Simulation summary

Within DFT-HSE06, a nearest-neighbor W_Hf–Lu_Hf pair in monoclinic HfO2 (P21/c) (charge -1, spin 1, about C1 symmetry, nucleus: W with 7 O at 1.99 to 2.19 Å, part of the defect and with the most spin) (remark: transition-metal guests' couplings missed their lab check; much of the isotropic part may be the PAW potential's error; the PAW potential made test molecules' isotropic parts too large; the orbital term is left out, and may be large; the isotropic part lacks core polarization; in a test radical the isotropic part was over 25% off the all-electron value) is found to have a principal ¹⁸³W hyperfine coupling constant (smallest in magnitude) of -159 MHz, a ¹⁸³W hyperfine tensor principal value of intermediate magnitude of -179 MHz and a tungsten-183 hyperfine interaction tensor eigenvalue of greatest magnitude of -199 MHz.